Calculated properties

compound; space group; case; theory; result; measured
rhombohedral CO2; R-3m, #166; -; r2SCAN+rVV10; "D_calc 1.80 g cm⁻³; energy relative to competing phases 14 meV/atom; cohesive energy 5.84 eV/atom"; CO2 (solid, Pa-3): density = 1564 kg/m³ (194.75 K, solid at sublimation point)
triclinic Tb12P3Se10; P-1, #2; -; r2SCAN, from the optical spectrum; free-carrier plasma frequency ωp 3.36 eV; -
CaVO3; Pnma; -; r2SCAN+U, with HSE06's ε∞; static dielectric constant κ 8.9; -
TaC; P63/mmc; (10-12) surface; r2SCAN; surface formation energy 2.89 J/m^2; TaC (phase not stated): mean surface energy = 1.29 J/m² (1373 K)
monoclinic LuCdF5; P2_1/c, #14; -; PBE0; net spin moment 0.00 Bohr magnetons per atom; -
orthorhombic TaOF3; Immm, #71; -; r2SCAN+rVV10; net spin moment 0.00 Bohr magnetons per atom; -
ScBe2B; Cmcm; -; r2SCAN; cell volume per atom 10.8 Å3/atom; -
Y2ThRu2; C2/c; -; r2SCAN; net spin moment 0.00 Bohr magnetons per atom; -